rhombohedral Sn4Ti6Y in R-3m, (10-11) facet, 4.8 Å thick film
functional: HSE06
density of states within about 0.2 eV of the Fermi level: 0.674 states/eV per atom

tetragonal ordered Mg1.5Zn0.5In in P4/mmm
functional: mTASK
density of states within about 0.2 eV of the Fermi level: 0.295 states/eV per atom

MgPd5Al4 in P4/mmm
functional: PBEsol
elastic constant C33: 170.3 GPa
elastic constant C44: 85.46 GPa
Poisson's ratio (Hill average): 0.350
longitudinal speed of sound in a polycrystal: 5.257 km/s
transverse speed of sound in a polycrystal: 2.526 km/s
elastic Debye temperature: 347.4 K

MgZr3Co4 in C2/m
functional: PBEsol
volume: 15.0 Å³ per atom

monoclinic Ni2Pt3PdFe3 in Cm
functional: optB88-vdW
remark: doubtful: it includes the strain energy of another functional's geometry
energy of mixing from Fe3Pt4Ni2 and Fe3Pd4Ni2 in the C2/m structure: 2.268 meV/atom

tetragonal InAg2BSe4 in I-4
functional: r2SCAN
lattice constant a: 5.929 Å
lattice constant c: 10.69 Å

tetragonal chromium monoboride, (1 0 0) facet, 4.3 Å thick film
functional: SevenNet-l3i5 (machine-learned potential)
surface energy: 3.82 J/m²

GdVO4 in I41/amd
functional: PBEsol
largest spin moment on one atom: 6.784 μB